Simulation summary

Compound & Symmetry & Case & Functional & CBM depth below vacuum [eV] \\
\hline
HIOPb & C2/m & atomically thin sheet, 2 layers & HISS & 3.27 \\